| compound | space group | theory | remark | ΔE_mix vs. Fm-3m Y6SnSiC2 and Fm-3m La6SnSiC2 [meV/atom] |
|---|---|---|---|---|
| La5YSnSiC2 | Immm, orthorhombic | hybrid DFT (HSE06) | doubtful: the cell and its end members may not have kept one structure | 13.50 |